DFT results

| formula | space group | case | functional | remark | result |
|---|---|---|---|---|---|
| Al(CH3)Cl adsorbed on Rh(100) | - | - | rev-vdW-DF2 | some starts fell apart, so it may be short-lived | net atoms-in-molecules (AIM) charge of the adsorbate 0.74 e; work function change upon adsorption at one adsorbate per 1.16 nm² -0.25 eV; highest harmonic vibrational frequency of the adsorbate 3029 cm^-1 |
| N_O near the SiO2/Al0.25Ga0.75N polar-face interfaces | - | 1.2 Å into the amorphous SiO2 from interface 2, the N face, (000-1), of Al0.25Ga0.75N against SiO2, at a site bonded to 2 Si | HSE06 | one site in one model | net spin moment, q = -1 0.00 μ_B; length of the shortest bond formed by the N atom, with Si, charge state -1 1.718 Å; intrinsic atomic orbital (IAO) partial charge of N in charge state -1 -1.13 e |
| oxidative attack of aqueous HO2⁻ on the Si–Sn bond of the SiH3–SnH3 cluster model of SiGeSn | - | 3 further explicit waters, etchant at 1 mol/L, multistep oxidation | r2SCAN-D4/SMD//B3LYP-D4 | this method missed its lab check; no saddle was found, so a constrained structure stands in for it; in ωB97M-V/SMD it lies below a neighboring minimum, so is no barrier from that side | ΔG‡(TS2) with respect to the separated reactants for Si–Sn bond scission at 25 °C 13.5 kJ mol⁻¹ |
| bare Cu(111) slab | - | Cl atom (in Cl4W; bonded to W, and to Cu of the surface; one of 3 alike) of the adsorbed product of the step WCl5 → WCl4* + Cl*, coverage 1.14 per nm² | r2SCAN+rVV10 | may be in another magnetic state; the product may have lower forms | interatomic distance between bonded Cl and W atoms 2.38 Å; r(Cl_ads–Cu_surf) 2.40 Å; vertical distance above the highest heavy atom of the adsorbate-free surface 2.5 Å |
| the aqueous cleavage of the Ge-O bond of Ge(OH)3-OSiH3 (a cluster model of SiGe's oxide) by H3PO4 | - | 1 further explicit water, etchant at 1 mol/L, associative path | ωB97M-V/C-PCM//B3LYP-D4 | this method missed its lab check | Gibbs energy change ΔG for forming the prereaction complex from the separated reactants at 25 °C 25.4 kJ mol⁻¹; ΔG‡(TS1) vs. separated reactants (Ge–O formation, 25 °C) 10.8 kJ mol⁻¹; G_rel of the 1st intermediate (adduct, T = 25 °C, referenced to separated reactants) 0.6 kJ mol⁻¹; free energy of the hydrogen-transfer transition state TS2 with respect to the isolated reactants at 25 °C 38.6 kJ mol⁻¹; relative Gibbs energy of the adduct INT2 (25 °C, separated reactants as zero) 25.4 kJ mol⁻¹; free energy at 25 °C of the third activated complex (cleavage of the Ge-O bond) with the separated reactants taken as zero 37.7 kJ mol⁻¹ |
| α-Al2O3 | R-3c | Ta replacing Al, net spin 2 μB at charge 0 and 3 μB at charge -1 | r2SCAN | such barriers missed their lab check, and real ones can be far lower | classical thermal barrier for electron capture from the 1D configuration-coordinate model, starting charge state 0 0.00 eV; Marcus-theory energy barrier to electron capture, initial charge 0 0.00 eV |
| dissociation of adsorbed CH3CHOH into adsorbed CH3COH and H on Pt(111) | - | - | optB88-vdW//rev-vdW-DF2 | the same calculation in rev-vdW-DF2 missed its lab check | activation barrier relative to the adsorbed reactant 0.54 eV |
| H-terminated Ge(111) (one H per surface Ge atom) | - | etch step (*Ge)GeHF2 + HCl(g) → *GeH + GeHClF2(g) (HCl breaking the last Ge-Ge back bond), 1.25 nm² cell | HSE06-D3(BJ)//r2SCAN+rVV10 | r2SCAN+rVV10 missed its lab check on barriers | ΔE‡ relative to the adsorbed reactants 1.70 eV; transition state energy ETS referenced to the free reactants 1.41 eV; backward barrier from the surface-bound products 1.54 eV |
| amorphous InGaZnO_x (In/Ga/Zn molar ratio 1/2/1) | - | O atom (bonded to 1 In, 2 Ga and 1 Zn; 3.62 Å from the defect) at interstitial H (charge -1; as a hydroxyl; nearest metals Ga at 2.5 Å, Ga at 2.5 Å, Ga at 2.8 Å, In at 2.8 Å and In at 3.0 Å) | r2SCAN | not checked against measurements; a learned potential made the glass; it may ionize in a larger cell; metals trap two of the electrons, and in HSE06 such forms are almost never as stable as charge +1; includes a lasting rearrangement of the glass; without the cell's charged background, about 0.2 eV higher per unit of positive charge; with the core hole its sign may differ | O 1s binding energy shift without final-state effects, relative to the O average in the defect-free film 0.28 eV; initial-state contribution to the O 1s binding energy shift, referenced to the same atom with no defect present -0.09 eV |
| bare monoclinic ZrO2(-111) | - | ordered monolayer of the alcohol C4H10O (R-OH → RO* + H*, R = butyl, H* on a surface anion) | rev-vdW-DF2 | this kind of calculation missed its lab check; at one density or more, protons moved, so the layer isn't quite the equation's product | molecular surface concentration (2.25 or 4.51, whichever has the lower energy per molecule) 2.25 molecules/nm² |
| borosilicate glass with a 4:15 molar ratio of boron to silicon (model composition Si30B8O72) | - | one triplet O2 molecule, at one cell's bottleneck, in a ring of 6 Si, 2 B and 8 O atoms, centred 2.21 Å from the nearest atom of the undisturbed glass, closest contact O to O 2.47 Å | r2SCAN+rVV10 | not checked against measurements; the glass is a bond-switching model; the search can miss sites where the gas takes an electron or reacts | permeation barrier (highest point on the lowest-barrier path through the glass, relative to the free gas) 0.48 eV; bottleneck energy of the easiest diffusion path through the glass, relative to the most stable site 0.77 eV; ZPE correction to the permeation barrier 0.04 eV |
| the reaction AlI3* → AlI2* + I* on Al-terminated Al3Ta(110) precovered with 17.2 Al per nm² | - | 1.4 nm² cell | r2SCAN+rVV10//rev-vdW-DF2 | the same calculation in rev-vdW-DF2 missed its lab check on clean surfaces' barriers | activation barrier relative to the adsorbed reactant 0.01 eV; transition-state energy referenced to the vapor-phase reactant -1.41 eV; transition-state destabilization relative to the clean surface, both energies referenced to the gas (positive = less stable) 0.98 eV |
| NH2* → NH* + H* on a RuSi(110) slab (CsCl type, Ru/Si-terminated) with a preadsorbed Si coverage of 14.4 nm⁻² | - | 0.97 nm² cell | harmonic transition-state theory on RPBE//rev-vdW-DF2 | the surface itself rearranges | log10(kf/s⁻¹) at 200 °C 3.1; log10(kf/s⁻¹) at 300 °C 4.5; log10(kf/s⁻¹) at 400 °C 5.6; log10 of the reverse rate constant in s⁻¹ at 300 °C, per site at unit coverages 4.2 |
| a-In-Ga-O (cation ratio In:Ga = 1:1) | - | In atom (bonded to 5 O; to 4 O without the defect; 3.41 Å from the defect) at an O vacancy (charge +2; the missing O was bonded to 1 In and 2 Ga; nearest metals In at 2.2 Å, Ga at 2.4 Å, Ga at 2.8 Å, In at 2.9 Å and In at 3.4 Å) | LAK on r2SCAN geometries | such values missed their lab check, which had only other elements; a learned potential made the glass; includes a lasting rearrangement of the glass | indium-115 quadrupolar coupling C_Q 281 MHz |
| Hf(NEtMe)4 adsorbed on bare bixbyite Y2O3(111) | - | coverage 0.52 per nm², intact | ωB97M-V//r2SCAN+rVV10 | not checked against measurements | binding energy to the surface (negative if bound) -3.52 eV |
| β-Si3N4(0001) surface terminated with 6.0 NH2 and 6.0 NH per nm² | - | band of the N-H stretch of hydrogen-bonded NH2 bonded to Hf and Si (the higher in wavenumber of 2 such; one mode per cell) at the reacting site before the step N-H* + N-Hf(NH2)3* → (N)2Hf(NH2)2* + NH3 (earlier: HfCl4 binds at N-H and loses Cl as HCl, then NH3 replaces the grafted group's Cl with NH2, releasing HCl (three times)), 1.5 nm² cell | PBEsol | not checked against measurements | integrated IR absorption intensity per cell, polarised along the surface normal 17 km/mol |